Calculated properties

When Ca2HgZnSe4 (R3m) is calculated with vdW-DF2, the hole mass (harmonic mean over directions) is 0.197 m_e.